Calculations on a gain peak (mostly the Si-H stretch of SiH2 bonded to two O; the higher in wavenumber of 2 such) in the infrared difference spectrum (after less before, reacting groups only, field normal to the surface, 20 cm-1 line width) of the step O-SiH2I* + H2O → O-SiH2(OH)* + HI (earlier: SiH2I2 binds at O-H and loses I as HI) on hydroxylated α-cristobalite SiO$_2$(101) (single silanols, 4.9 OH/nm²) (1.6 nm² cell) with r2SCAN+rVV10 (remark: not checked against measurements; the product may have lower forms) yield an increase in I$_{IR}$ per cell, reported as one line of the same peak amplitude of 26 km/mol. Calculations on a gain peak (mostly the symmetric Si-H stretch of SiH3 bonded to Ge) in the infrared difference spectrum (after less before, reacting groups only, field normal to the surface, 20 cm-1 line width) of the step SiH4(g) → SiH3* + H* (at neighbouring atoms of two dimers in one row (bare Ge and bare Ge)) on clean Si(001)-2×1 (2.4 nm² cell) with r2SCAN+rVV10 (remark: not checked against measurements; this method's intensities are noisy on Si and Ge, and weak ones by twofold or more; the product may have lower forms) yield an increase in I$_{IR}$ per cell, reported as one line of the same peak amplitude of 21 km/mol. With r2SCAN+rVV10, we obtain for a gain peak (mostly the antisymmetric N-C stretch of CH3 bonded to N) in the infrared difference spectrum (after less before, reacting groups only, field normal to the surface, 20 cm-1 line width) of the step N-H* + HfCp(NMe2)3 → N-Hf(C5H5)(NMe2)2* + HNMe2 on NH$_2$/NH-terminated β-Si$_3$N$_4$(0001) (6.0 NH$_2$ nm⁻², 6.0 NH nm⁻²) (1.5 nm² cell) (remark: not checked against measurements; the product may have lower forms) an increase in I$_{IR}$ per cell, reported as one line of the same peak amplitude of 25 km/mol. Calculations on a gain peak (mostly the O-H stretch of weakly hydrogen-bonded OH bonded to two Al; the higher in wavenumber of 2 such) in the infrared difference spectrum (after less before, reacting groups only, field normal to the surface, 20 cm-1 line width) of the step O-H* + SiMe3(NMe2) → O-SiMe3* + HNMe2 on hydroxylated α-Al$_2$O$_3$(0001) slab bearing 15.3 bridging OH per square nanometer of surface (1.4 nm² cell) with r2SCAN+rVV10 (remark: not checked against measurements; the product may have lower forms) yield an increase in I$_{IR}$ per cell, reported as one line of the same peak amplitude of 46 km/mol. Calculations on a gain peak (mostly the C-O stretch of CO bonded to Mo; the higher in wavenumber of 2 such) in the infrared difference spectrum (after less before, reacting groups only, field normal to the surface, 20 cm-1 line width) of the step Mo(CO)6 → Mo(CO)5* + CO on hydroxylated m-HfO$_2$($\bar{1}$11) (2.3 terminal OH and 2.3 μ-OH per nm²) (1.3 nm² cell) with r2SCAN+rVV10 (remark: not checked against measurements; the product may have lower forms) yield an increase in I$_{IR}$ per cell, reported as one line of the same peak amplitude of 160 km/mol. Calculations on a gain peak (mostly the umbrella of CH3 bonded to C) in the infrared difference spectrum (after less before, reacting groups only, field normal to the surface, 20 cm-1 line width) of the step O-H* + Hf(NEtMe)4 → O-Hf(NEtMe)3* + HNEtMe on Ge(100)-(2×1) with coadsorbed OH and H (one pair per dimer, all OH along one edge of the dimer row) (1.3 nm² cell) with r2SCAN+rVV10 (remark: not checked against measurements; this method's intensities are noisy on Si and Ge, and weak ones by twofold or more; the product may have lower forms) yield an increase in I$_{IR}$ per cell, reported as one line of the same peak amplitude of 5.9 km/mol.